Simulation summary

Within PBEsol, V_O in ZnInGaO₄ (zinc indium gallium oxide) (space group R3m, no. 160) (ordered structure, O site coordinated by 1 Ga and 3 Zn, neutral charge state) (remark: its small supercell probably lowers the symmetry; a lower structure may have been missed; this charge state may not be the stable one) is found to have a distance from the vacant site to Zn (the 2 nearest Zn) of 1.76 Å, a distance from the vacant site to Zn (the 3rd nearest Zn) of 1.78 Å, a distance from the vacant site to Ga (the nearest Ga) of 2.23 Å and a distance from the vacant site to O (the 2 nearest O) of 2.60 Å.